## Ge11Si (R3, rhombohedral), neutral Ge vacancy (site 6 of 7), 48-atom cell
DFT-PBEsol results
calculated gap between filled and empty levels: 0.000 eV

## TiV3S8 (Immm)
DFT (LDA) results
remark: doubtful: it includes the strain energy of another functional's geometry
formation energy: -1.02 eV per atom

## Li2BaCaBi2 (C2/m)
DFT-r2SCAN results
shear modulus (Hill average): 25.99 GPa
Young's modulus (Hill average): 61.47 GPa
Poisson's ratio (Hill average): 0.183
longitudinal speed of sound in a polycrystal: 3.420 km/s
transverse speed of sound in a polycrystal: 2.131 km/s
elastic Debye temperature: 226.3 K

## Ti2Nb2CN3 (P4mm, tetragonal), (1 1 0) slab, 8.7 Å film
DFT-HSE06 results
calculated band gap: 0.00 eV

## Mg4Pt5Al (P4/mmm), neutral Pt-on-Mg antisite (site 1 of 2), 40-atom cell
DFT-r2SCAN results
mean outward shift of the defect site's first shell of neighbours: 0.017 Å
largest shift of a host atom: 0.039 Å

## Ir3RhIn4 (I4/mmm, tetragonal), neutral Ir vacancy (8-fold site), 32-atom cell
r²SCAN+SOC results
density of states within about 0.4 eV of the Fermi level: 0.443 states/eV per atom

## AgZn2GaO4 (I-42m), Ca substituting for Ag, 1 in 4
DFT-HSE06 results
calculated widest gap near the Fermi level: 1.395 eV
calculated gap between filled and empty levels: 0.000 eV

## ordered PbS0.625Se0.375 (Cm, monoclinic), Sb replacing Se (site 3 of 3), 16.7% Sb
DFT-HSE06 results
remark: doubtful
net spin moment of the cell: 0.000 μB
largest spin moment on one atom: 0.000 μB

## Sc5RuPd4 (P4/mmm, tetragonal), (1 1 0) slab, 9.1 Å film
DFT-r2SCAN results
mean distance to the nearest neighbour: 2.725 Å
distance between the film's outermost nuclei: 6.994 Å
shortest distance between two atoms: 2.606 Å

## La2Pd6B (P-3m1), (0001) surface, 10.6 Å film
DFT-PBEsol results
density of states within about 0.2 eV of the Fermi level: 0.275 states/eV per atom

## MgCdZn2Te4 (P3m1, trigonal), (11-20) slab, 11.0 Å film
r²SCAN+rVV10 results
electron affinity: 3.32 eV

## Sr2Sb (I4/mmm, tetragonal), (1 0 0) slab, 9.9 Å film
DFT-PBEsol results
surface energy: 0.50 J/m²

## RhCoP (P4/nmm, tetragonal), (1 0 0) slab, 14.0 Å film
DFT-r2SCAN results
mean distance to the nearest neighbour: 2.213 Å
distance between the film's outermost nuclei: 12.29 Å
shortest distance between two atoms: 2.167 Å

## CaGd2O4 (Fd-3m)
DFT-r2SCAN results
largest spin moment on one atom: 6.748 μB

## In4NP2As (P1, triclinic), Ru replacing In (site 3 of 4), 1 in 16
r²SCAN+rVV10 results
calculated gap between filled and empty levels: 0.000 eV

## Pb3Sn2SSe4 (I4/mmm, tetragonal), (1 0 0) slab, 6.4 Å film
DFT (LDA) results
remark: doubtful: it includes the strain energy of another functional's geometry
surface energy: 0.63 J/m²